Q: What does DFT (r2SCAN) give for As4 Ga1 In3 (#10)?
A: The ρ_calc is 6.652 g/cm^3, the mean NN distance is 2.759 angstrom, the a-axis length is 6.700 angstrom, the lattice parameter b is 3.905 angstrom, the c is 6.811 angstrom and the conventional unit cell angle β is 90.25 °.

Q: What does PET-OMAD-S (machine-learned potential) give for L21 ScAg2In?
A: The ΔHf is -0.36 eV per atom.

Q: What does DFT (PBEsol) give for Ga2Al2B3As7 (I-4m2)?
A: The direction-averaged hole mass mh (harmonic mean) is 0.188 m₀, the Hill-averaged shear modulus GH is 58.39 GPa, the E_Hill is 144.4 GPa, the elastic constant C11 is 176.9 GPa and the elastic constant C12 is 29.07 GPa.

Q: What does GFN1-xTB (tight binding) give for Bi3 In1 Se6 (#160)?
A: The mean atomic volume is 25.6 Å³/atom.

Q: What does hybrid DFT (HSE06) give for Al2 In1 N3 (#44) (+1% equibiaxial strain in (010))?
A: The calculated Eg is 2.89 eV.

Task: estimate the DFT (PBEsol) result for Mg2ZnO3 (Cc) (+1.2% biaxial strain in the (001) plane).
Answer: frequency of the lowest Γ-point optical mode (negative values denote imaginary frequencies) 117.0 cm⁻¹, orientationally averaged electronic relative permittivity εr,∞ 3.563 and static refractive index n(0) averaged over directions 1.887

Task: estimate the DFT (PBEsol) result for Ag4 Cd1 Cu1 (#12).
Answer: N(E) within ~0.2 eV of EF 0.270 states/eV per atom

Task: estimate the PET-MAD-S 1.6 (machine-learned potential) result for Mg3Zn2Se5 (I-4m2) (remark: without LO-TO splitting).
Answer: top zone-centre optical mode 344 cm⁻¹

Task: estimate the DFT (PBEsol) result for Al2 As4 Ca3 (#15) ((010) plane strained biaxially by +2.4%, remaining dimensions unchanged).
Answer: calculated Eg 1.04 eV

Q: What does DFT (PBEsol) give for Au1 Li2 Na1 O1 (#123) (remark: doubtful: two programs disagree under PBEsol; without LO-TO splitting)?
A: The top zone-centre optical mode is 452 cm⁻¹.

Q: What does DFT (r2SCAN) give for As2 Bi6 La3 Sb1 (#12) (+0.5% equibiaxial strain in (010))?
A: The mean atomic volume is 29.4 Å³/atom.

Q: What does PET-OMat-S (machine-learned potential) give for LiCuS (P-6m2)?
A: The bulk elastic modulus is 57 GPa.

Task: estimate the DFT-LDA result for Be2 Nb1 (#191).
Answer: ΔHf -0.16 eV per atom
Experiment gives Be2 Nb1 (Fd-3m) a formation enthalpy of -61.09 kJ/mol (298.15 K).

Q: What does DFT (PBEsol) give for Ca1 O8 W2 Zn1 (#82)?
A: The calculated Eg is 2.65 eV.

Task: estimate the BEEF-vdW result for Al2 Ru1 Ti1 (#187).
Answer: calculated Eg 0.00 eV

Q: What does GW (G₀W₀@r²SCAN) give for Au2 K1 P1 Se4 (#23) (at a pressure of 4.5 GPa)?
A: The calculated minimum direct band gap is 1.023 eV.